DFT results

InPt2Ti2, (100) slab, ca. 7 Å thick, in the ordered crystal's own setting, outermost Pt sites occupied by Cu; DFT (r2SCAN); total magnetic moment per atom 0.23 μB/atom
LiO2Cl (P42/ncm), sheet, 3 layers; HSE06+D3; cleavage energy E_cl 0.25 J/m^2
RuTa5(1 0 0) (C2/m), 9.7-Å-thick slab; DFT (r2SCAN); γ_surf 3.30 J/m^2
In2S3 (Pbam), two-dimensional (2D) nanosheet, 1-layer; rVV10; cleavage energy E_cl 0.41 J/m^2